Simulation summary

Formula, Symmetry, System, Functional, Result
Nb₂SrO₆, C2/m, at 600 K, r²SCAN, phonon thermal conductivity (κph) 3.2 W/mK; kL (no isotope scattering) 3.3 W/mK; lattice thermal conductivity including grain-boundary scattering (100 nm grains) 2.7 W/mK; thermal diffusivity of the lattice 1.3 mm²/s; heat capacity at constant volume (Cv) 2.59 MJ/(m³ K); heat-capacity-weighted anharmonic phonon linewidth as a percentage of frequency 5.0
NbYSrBaO₆, P1̄, hole carriers, HSE06 + SOC, Seebeck coefficient α for a doping density of 1e+18/cm³ at 900 K 878 μV/K; Seebeck coefficient α for a doping density of 1e+19/cm³ at 900 K 680 μV/K; Seebeck coefficient α for a doping density of 1e+20/cm³ at 900 K 482 μV/K; Seebeck coefficient α for a doping density of 1e+21/cm³ at 900 K 284 μV/K